Crystal, Case, Method, Remark, ΔHr at 298 K [eV]
reaction Ru(cymene)(tmm)(g) + 28 O3(g) → Ru(s) + 14 CO2(g) + 10 H2(g) + 28 O2(g), "cymene: p-cymene, tmm: trimethylenemethane", ωB97M-V with measured sublimation enthalpies, this method missed its lab check, -110.70
reaction 3 RhCl(PF3)2(g) + 11 SiH2I2(g) → Rh3Si4(s) + 11/2 SiI4(g) + 6 PF3(g) + 3/2 SiCl2(g) + 11 H2(g), -, CCSD(T) with measured sublimation enthalpies and rev-vdW-DF2's formation energy of the solid, -, -6.80
reaction Mo(CH2CHCH2)Cp(CO)2(g) + 1/8 (CH3)3CNH2(g) → Mo(s) + 11/4 CH3CCH(g) + 1/8 CH3CN(g) + 2 CO(g), -, ωB97M-V with measured sublimation enthalpies, this method missed its lab check, 4.38
the reaction 3 Ir(EtCp)(cod)(g) + 5 SiH3N(CH3)2(g) → Ir3Si5(s) + 3 cyclo[C(CHCH3)CHCHCHCH](g) + 3 CHCCCH(g) + 17/2 C2H2(g) + 5 HCN(g) + 28 H2(g), "cod: 1,5-cyclooctadiene", ωB97M(2) with measured sublimation enthalpies and rev-vdW-DF2's formation energy of the solid, the same calculation in ωB97M-V missed its lab check, 43.25
the reaction Ir(cod)Cp(g) + 13 HCOOH(g) → Ir(s) + 26 CO(g) + 43/2 H2(g), "cod: 1,5-cyclooctadiene", ωB97M-V with measured sublimation enthalpies, this method missed its lab check, 20.30
reaction MoOCl4(g) + 2 Si2Cl6(g) + 5 H2(g) → MoSi2(s) + SiCl4(g) + SiCl3OH(g) + 9 HCl(g), -, ωB97M(2) with measured sublimation enthalpies and rev-vdW-DF2's formation energy of the solid, the same calculation in ωB97M-V missed its lab check, 0.45
the reaction TaF5(g) + 13/4 SiH4(g) → TaSi2(s) + 5/4 SiF4(g) + 13/2 H2(g), -, CCSD(T) with measured sublimation enthalpies and rev-vdW-DF2's formation energy of the solid, -, -3.71
reaction Co(acac)3(g) + 3 Al(CH3)2Cl(g) → CoAl(s) + 1/2 AlCl3(g) + 3/2 AlCl(g) + 21/4 C2H4(g) + 6 CO(g) + 9/2 CH4(g), acac: acetylacetonate, ωB97M(2) with measured sublimation enthalpies and rev-vdW-DF2's formation energy of the solid, the same calculation in ωB97M-V missed its lab check, 8.07
overall ALD reaction TaF5(g) + 5 Al(CH3)3(g) → Ta(s) + 5 Al(CH3)2F(g) + 5 CH3(g), -, CCSD(T) with measured sublimation enthalpies, -, 6.25
the reaction 1/2 [RhCl(PF3)2]2(g) + 3/2 Al(C2H5)3(g) → RhAl(s) + 1/2 Al(C2H5)Cl2(g) + 2 PF3(g) + 2 C2H4(g) + 2 C2H6(g), -, CCSD(T) with measured sublimation enthalpies and rev-vdW-DF2's formation energy of the solid, -, -2.18
reaction Cu(hfac)2(g) + 8/3 Al(CH3)3(g) → CuAl2(s) + 2/3 Al(hfac)(CH3)2(g) + 4/3 CF2CCHCCF(g) + 8/3 CO(g) + 4 CH4(g) + 4 HF(g), hfac: hexafluoroacetylacetonate, ωB97M(2) with measured sublimation enthalpies and rev-vdW-DF2's formation energy of the solid, the same calculation in ωB97M-V missed its lab check, 3.20
reaction WOCl4(g) + 5 SiH2I2(g) → WSi2(s) + 2 SiCl2(g) + SiO(g) + 10 HI(g), -, ωB97M-V with measured sublimation enthalpies and rev-vdW-DF2's formation energy of the solid, this method missed its lab check, 6.17
reaction Ti(N(CH3)2)3Cp(g) + 15/4 [AlH(CH3)2]2(g) → TiAl(s) + 13/2 Al(CH3)3(g) + 3 HCN(g) + 7/2 CH4(g), -, CCSD(T) with measured sublimation enthalpies and rev-vdW-DF2's formation energy of the solid, -, 3.65
reaction 2 TaBr5(g) + 11 Al(CH3)3(g) → Ta2Al(s) + 10 Al(CH3)2Br(g) + 13 CH3(g), -, ωB97M-V with measured sublimation enthalpies and rev-vdW-DF2's formation energy of the solid, this method missed its lab check, 16.10
reaction 13 Al(CH3CH(CH2)CH3)3(g) + 9/2 [Cu(Me-amd)]2(g) → Cu9Al4(s) + 9 Al(CH3CH(CH2)CH3)2(Me-amd)(g) + 21 CH3C(CH2)CH3(g) + 21/2 H2(g), "Me-amd: N,N'-dimethylacetamidinate", ωB97M(2) with measured sublimation enthalpies and rev-vdW-DF2's formation energy of the solid, the same calculation in ωB97M-V missed its lab check, -3.72
reaction Rh(acac)(CO)2(g) + 3 N2H4(g) → Rh(s) + 4 CO(g) + 7/2 H2(g) + 3 N2(g) + 3 CH4(g), acac: acetylacetonate, ωB97M-V with measured sublimation enthalpies, this method missed its lab check, -2.89